First-principles data

We ran r2SCAN+rVV10 on titanium silicon oxide glass (Si/(Ti+Si) = 0.36) (remark: a learned potential made the glass) and found that its minimum thermal conductivity κ<sub>min</sub> at 300 K from the Cahill model is 1.1 W/mK, its glass-limit thermal conductivity from Cahill's formula for T ≫ Θ<sub>D</sub> is 1.3 W/mK, its longitudinal sound velocity is 5.98 km/s and its transverse speed of sound is 3.38 km/s.

We ran r2SCAN+rVV10 on amorphous C55Si45 at 2.660 g/cm³ (remark: a learned potential made the glass; the glass is under strong stress) and found that its minimum thermal conductivity κ<sub>min</sub> at 300 K from the Cahill model is 1.6 W/mK, its glass-limit thermal conductivity from Cahill's formula for T ≫ Θ<sub>D</sub> is 2.5 W/mK, its longitudinal sound velocity is 10.3 km/s and its transverse speed of sound is 6.65 km/s.

We ran r2SCAN+rVV10 on Sn<sub>0.37</sub>In<sub>0.27</sub>Si<sub>0.22</sub>Ga<sub>0.14</sub>O<sub>x</sub> glass (remark: a learned potential made the glass) and found that its minimum thermal conductivity κ<sub>min</sub> at 300 K from the Cahill model is 0.96 W/mK, its glass-limit thermal conductivity from Cahill's formula for T ≫ Θ<sub>D</sub> is 1.1 W/mK, its longitudinal sound velocity is 5.16 km/s and its transverse speed of sound is 2.73 km/s.

When indium tin zinc oxide glass (In<sub>0.6</sub>Sn<sub>0.3</sub>Zn<sub>0.1</sub>O<sub>1.6</sub>) is calculated with r2SCAN+rVV10 (remark: a learned potential made the glass), the minimum thermal conductivity κ<sub>min</sub> at 300 K from the Cahill model is 0.90 W/mK, the glass-limit thermal conductivity from Cahill's formula for T ≫ Θ<sub>D</sub> is 1.0 W/mK, the longitudinal sound velocity is 5.01 km/s and the transverse speed of sound is 2.45 km/s.

When Ga<sub>0.74</sub>Sn<sub>0.26</sub>O<sub>x</sub> glass is calculated with r2SCAN+rVV10 (remark: a learned potential made the glass), the minimum thermal conductivity κ<sub>min</sub> at 300 K from the Cahill model is 1.0 W/mK, the glass-limit thermal conductivity from Cahill's formula for T ≫ Θ<sub>D</sub> is 1.2 W/mK, the longitudinal sound velocity is 5.42 km/s and the transverse speed of sound is 2.87 km/s.

We ran r2SCAN+rVV10 on amorphous Sb22Ge20Se58 (remark: a learned potential made the glass; its conductivities tend to be high) and found that its minimum thermal conductivity κ<sub>min</sub> at 300 K from the Cahill model is 0.27 W/mK, its glass-limit thermal conductivity from Cahill's formula for T ≫ Θ<sub>D</sub> is 0.28 W/mK, its longitudinal sound velocity is 2.32 km/s and its transverse speed of sound is 1.24 km/s.

When Zn<sub>0.42</sub>Ge<sub>0.3</sub>W<sub>0.2</sub>In<sub>0.08</sub>O<sub>x</sub> glass is calculated with r2SCAN+rVV10 (remark: a learned potential made the glass), the minimum thermal conductivity κ<sub>min</sub> at 300 K from the Cahill model is 0.76 W/mK, the glass-limit thermal conductivity from Cahill's formula for T ≫ Θ<sub>D</sub> is 0.81 W/mK, the longitudinal sound velocity is 3.96 km/s and the transverse speed of sound is 2.14 km/s.

We ran r2SCAN+rVV10 on Hf<sub>0.52</sub>Ta<sub>0.48</sub>O<sub>x</sub> glass (remark: a learned potential made the glass) and found that its minimum thermal conductivity κ<sub>min</sub> at 300 K from the Cahill model is 0.87 W/mK, its glass-limit thermal conductivity from Cahill's formula for T ≫ Θ<sub>D</sub> is 0.96 W/mK, its longitudinal sound velocity is 4.54 km/s and its transverse speed of sound is 2.41 km/s.

When strontium-titanium-oxygen glass (20 at.% Sr, 20 at.% Ti and 60 at.% O) is calculated with r2SCAN+rVV10 (remark: a learned potential made the glass), the minimum thermal conductivity κ<sub>min</sub> at 300 K from the Cahill model is 0.85 W/mK, the glass-limit thermal conductivity from Cahill's formula for T ≫ Θ<sub>D</sub> is 0.95 W/mK, the longitudinal sound velocity is 5.01 km/s and the transverse speed of sound is 2.59 km/s.

We ran r2SCAN+rVV10 on Ti<sub>0.74</sub>Hf<sub>0.19</sub>Ba<sub>0.07</sub>O<sub>x</sub> glass (remark: a learned potential made the glass) and found that its minimum thermal conductivity κ<sub>min</sub> at 300 K from the Cahill model is 1.1 W/mK, its glass-limit thermal conductivity from Cahill's formula for T ≫ Θ<sub>D</sub> is 1.2 W/mK, its longitudinal sound velocity is 5.57 km/s and its transverse speed of sound is 2.91 km/s.

We ran r2SCAN+rVV10 on Ge–As–Te–Se glass (25 at.% Ge, 17 at.% As, 14 at.% Te and 44 at.% Se) (remark: a learned potential made the glass; its conductivities tend to be high) and found that its minimum thermal conductivity κ<sub>min</sub> at 300 K from the Cahill model is 0.27 W/mK, its glass-limit thermal conductivity from Cahill's formula for T ≫ Θ<sub>D</sub> is 0.28 W/mK, its longitudinal sound velocity is 2.29 km/s and its transverse speed of sound is 1.28 km/s.

When amorphous Hf68Lu32 oxynitride with 50% N is calculated with r2SCAN+rVV10 (remark: a learned potential made the glass), the minimum thermal conductivity κ<sub>min</sub> at 300 K from the Cahill model is 0.82 W/mK, the glass-limit thermal conductivity from Cahill's formula for T ≫ Θ<sub>D</sub> is 0.90 W/mK, the longitudinal sound velocity is 4.50 km/s and the transverse speed of sound is 2.38 km/s.

When amorphous Hf oxynitride with 39% N is calculated with r2SCAN+rVV10 (remark: a learned potential made the glass), the minimum thermal conductivity κ<sub>min</sub> at 300 K from the Cahill model is 0.92 W/mK, the glass-limit thermal conductivity from Cahill's formula for T ≫ Θ<sub>D</sub> is 1.0 W/mK, the longitudinal sound velocity is 4.84 km/s and the transverse speed of sound is 2.56 km/s.

When In–Te glass (19 at.% In and 81 at.% Te) is calculated with r2SCAN+rVV10 (remark: a learned potential made the glass; its conductivities tend to be high), the minimum thermal conductivity κ<sub>min</sub> at 300 K from the Cahill model is 0.24 W/mK, the glass-limit thermal conductivity from Cahill's formula for T ≫ Θ<sub>D</sub> is 0.24 W/mK, the longitudinal sound velocity is 2.26 km/s and the transverse speed of sound is 1.21 km/s.

We ran r2SCAN+rVV10 on amorphous Ta52Zn19Ti17Ge12 oxide (remark: a learned potential made the glass) and found that its minimum thermal conductivity κ<sub>min</sub> at 300 K from the Cahill model is 0.87 W/mK, its glass-limit thermal conductivity from Cahill's formula for T ≫ Θ<sub>D</sub> is 0.95 W/mK, its longitudinal sound velocity is 4.49 km/s and its transverse speed of sound is 2.45 km/s.

We ran r2SCAN+rVV10 on Ge–Si–Te–Se glass (29 at.% Ge, 21 at.% Si, 42 at.% Te and 8 at.% Se) (remark: a learned potential made the glass; its conductivities tend to be high) and found that its minimum thermal conductivity κ<sub>min</sub> at 300 K from the Cahill model is 0.32 W/mK, its glass-limit thermal conductivity from Cahill's formula for T ≫ Θ<sub>D</sub> is 0.32 W/mK, its longitudinal sound velocity is 2.69 km/s and its transverse speed of sound is 1.54 km/s.

We ran r2SCAN+rVV10 on Hf-Ba-Si-La-O-N glass (cation ratio Hf:Ba:Si:La = 50:24:18:8, N/(N+O) = 0.42) (remark: a learned potential made the glass) and found that its minimum thermal conductivity κ<sub>min</sub> at 300 K from the Cahill model is 0.73 W/mK, its glass-limit thermal conductivity from Cahill's formula for T ≫ Θ<sub>D</sub> is 0.79 W/mK, its longitudinal sound velocity is 4.30 km/s and its transverse speed of sound is 2.24 km/s.

When In–Ge–As–Se glass (16 at.% In, 19 at.% Ge, 5 at.% As and 60 at.% Se) is calculated with r2SCAN+rVV10 (remark: a learned potential made the glass; its conductivities tend to be high), the minimum thermal conductivity κ<sub>min</sub> at 300 K from the Cahill model is 0.31 W/mK, the glass-limit thermal conductivity from Cahill's formula for T ≫ Θ<sub>D</sub> is 0.32 W/mK, the longitudinal sound velocity is 2.55 km/s and the transverse speed of sound is 1.39 km/s.

We ran r2SCAN+rVV10 on Al<sub>0.48</sub>Li<sub>0.35</sub>Si<sub>0.17</sub>O<sub>x</sub> glass (remark: a learned potential made the glass) and found that its minimum thermal conductivity κ<sub>min</sub> at 300 K from the Cahill model is 1.3 W/mK, its glass-limit thermal conductivity from Cahill's formula for T ≫ Θ<sub>D</sub> is 1.6 W/mK, its longitudinal sound velocity is 6.80 km/s and its transverse speed of sound is 3.93 km/s.

We ran r2SCAN+rVV10 on amorphous In65W18Ge11Si6 oxide (remark: a learned potential made the glass) and found that its minimum thermal conductivity κ<sub>min</sub> at 300 K from the Cahill model is 0.77 W/mK, its glass-limit thermal conductivity from Cahill's formula for T ≫ Θ<sub>D</sub> is 0.83 W/mK, its longitudinal sound velocity is 4.29 km/s and its transverse speed of sound is 2.14 km/s.

When Ge–Se glass (23 at.% Ge and 77 at.% Se) is calculated with r2SCAN+rVV10 (remark: a learned potential made the glass; its conductivities tend to be high), the minimum thermal conductivity κ<sub>min</sub> at 300 K from the Cahill model is 0.24 W/mK, the glass-limit thermal conductivity from Cahill's formula for T ≫ Θ<sub>D</sub> is 0.25 W/mK, the longitudinal sound velocity is 2.10 km/s and the transverse speed of sound is 1.13 km/s.

We ran r2SCAN+rVV10 on Sb–Te–Se glass (12 at.% Sb, 49 at.% Te and 39 at.% Se) (remark: a learned potential made the glass; its conductivities tend to be high) and found that its minimum thermal conductivity κ<sub>min</sub> at 300 K from the Cahill model is 0.23 W/mK, its glass-limit thermal conductivity from Cahill's formula for T ≫ Θ<sub>D</sub> is 0.24 W/mK, its longitudinal sound velocity is 2.13 km/s and its transverse speed of sound is 1.14 km/s.

When InGeO<sub>x</sub> glass (In:Ge = 87:13) is calculated with r2SCAN+rVV10 (remark: a learned potential made the glass), the minimum thermal conductivity κ<sub>min</sub> at 300 K from the Cahill model is 0.88 W/mK, the glass-limit thermal conductivity from Cahill's formula for T ≫ Θ<sub>D</sub> is 0.97 W/mK, the longitudinal sound velocity is 4.93 km/s and the transverse speed of sound is 2.44 km/s.

We ran r2SCAN+rVV10 on Ta<sub>0.68</sub>Zr<sub>0.18</sub>Al<sub>0.14</sub>O<sub>x</sub> glass (remark: a learned potential made the glass) and found that its minimum thermal conductivity κ<sub>min</sub> at 300 K from the Cahill model is 0.82 W/mK, its glass-limit thermal conductivity from Cahill's formula for T ≫ Θ<sub>D</sub> is 0.90 W/mK, its longitudinal sound velocity is 4.34 km/s and its transverse speed of sound is 2.34 km/s.

When Al<sub>0.53</sub>B<sub>0.26</sub>Na<sub>0.12</sub>Si<sub>0.09</sub>O<sub>x</sub> glass is calculated with r2SCAN+rVV10 (remark: a learned potential made the glass), the minimum thermal conductivity κ<sub>min</sub> at 300 K from the Cahill model is 1.2 W/mK, the glass-limit thermal conductivity from Cahill's formula for T ≫ Θ<sub>D</sub> is 1.4 W/mK, the longitudinal sound velocity is 6.21 km/s and the transverse speed of sound is 3.45 km/s.

When Si<sub>0.289</sub>C<sub>0.578</sub>N<sub>0.133</sub>:H glass (17 at.% H, ρ = 2.018 g/cm³) is calculated with r2SCAN+rVV10 (remark: a learned potential made the glass), the minimum thermal conductivity κ<sub>min</sub> at 300 K from the Cahill model is 1.5 W/mK, the glass-limit thermal conductivity from Cahill's formula for T ≫ Θ<sub>D</sub> is 2.0 W/mK, the longitudinal sound velocity is 8.55 km/s and the transverse speed of sound is 5.04 km/s.

We ran r2SCAN+rVV10 on Si<sub>0.52</sub>Al<sub>0.2</sub>Na<sub>0.16</sub>B<sub>0.12</sub>O<sub>x</sub> glass (remark: a learned potential made the glass) and found that its minimum thermal conductivity κ<sub>min</sub> at 300 K from the Cahill model is 0.96 W/mK, its glass-limit thermal conductivity from Cahill's formula for T ≫ Θ<sub>D</sub> is 1.1 W/mK, its longitudinal sound velocity is 5.24 km/s and its transverse speed of sound is 3.10 km/s.

We ran r2SCAN+rVV10 on amorphous Ge2As3Se5 (remark: a learned potential made the glass; its conductivities tend to be high) and found that its minimum thermal conductivity κ<sub>min</sub> at 300 K from the Cahill model is 0.29 W/mK, its glass-limit thermal conductivity from Cahill's formula for T ≫ Θ<sub>D</sub> is 0.29 W/mK, its longitudinal sound velocity is 2.35 km/s and its transverse speed of sound is 1.30 km/s.

When silicon-nitrogen glass (58 at.% Si and 42 at.% N, ρ = 2.717 g/cm³) is calculated with r2SCAN+rVV10 (remark: a learned potential made the glass), the minimum thermal conductivity κ<sub>min</sub> at 300 K from the Cahill model is 1.4 W/mK, the glass-limit thermal conductivity from Cahill's formula for T ≫ Θ<sub>D</sub> is 1.9 W/mK, the longitudinal sound velocity is 9.12 km/s and the transverse speed of sound is 5.37 km/s.

We ran r2SCAN+rVV10 on Si<sub>0.395</sub>C<sub>0.605</sub>:H glass (14 at.% H, ρ = 2.204 g/cm³) (remark: a learned potential made the glass) and found that its minimum thermal conductivity κ<sub>min</sub> at 300 K from the Cahill model is 1.5 W/mK, its glass-limit thermal conductivity from Cahill's formula for T ≫ Θ<sub>D</sub> is 2.2 W/mK, its longitudinal sound velocity is 9.16 km/s and its transverse speed of sound is 5.59 km/s.

We ran r2SCAN+rVV10 on Si<sub>0.52</sub>La<sub>0.25</sub>Ba<sub>0.23</sub>O<sub>x</sub> glass (remark: a learned potential made the glass) and found that its minimum thermal conductivity κ<sub>min</sub> at 300 K from the Cahill model is 0.75 W/mK, its glass-limit thermal conductivity from Cahill's formula for T ≫ Θ<sub>D</sub> is 0.81 W/mK, its longitudinal sound velocity is 4.49 km/s and its transverse speed of sound is 2.36 km/s.

We ran r2SCAN+rVV10 on silicon-boron-nitrogen glass (10 at.% Si, 75 at.% B and 15 at.% N, ρ = 2.677 g/cm³) (remark: a learned potential made the glass) and found that its minimum thermal conductivity κ<sub>min</sub> at 300 K from the Cahill model is 1.9 W/mK, its glass-limit thermal conductivity from Cahill's formula for T ≫ Θ<sub>D</sub> is 3.7 W/mK, its longitudinal sound velocity is 12.1 km/s and its transverse speed of sound is 7.39 km/s.